Computed values

compound, space group, system, method, calculated band gap E_g [eV]
WS₂ (tungsten disulphide), -, "two-dimensional structure, under an in-plane biaxial strain of +1.6%", HSE06@PBE, 1.9
Bi₂ScFeO₆, "Cm, no. 8", -, WC, 0.6
LaCoAl₄, "Pmma, no. 51", "ε = -2.4% along [001], all other strain components zero", PBEsol, 0.0
Pb₂ZrSnO₆, "Amm2, no. 38", -, HSE06@PBE, 3.4